DFT results

Calculations on the (110) surface of Au2PdSn4 (C2/m) (7.8 Å slab) with DFT-r2SCAN yield a workfunction of 4.38 eV.
Calculations on the (100) surface of Mo4NbW (Cmm2) (6.3 Å slab) with DFT-PBEsol yield a workfunction of 4.02 eV.